DFT results

Fd-3m magnesium aluminate (111) on a C2/c tantalum pentoxide (100) substrate | r²SCAN+rVV10 | work per unit area to separate the interface into two free surfaces: 2.62 J m⁻² | smallest cross-interface atomic separation: 1.96 Å | interface dipole potential: -3.66 eV
amorphous B0.6Ti0.4O1.46N0.16/indium phosphide interface | r²SCAN with hybrid band edges (remark: a learned potential made the glass; this method failed its lab check) | electron barrier height: 1.937 eV | hole barrier height: 2.234 eV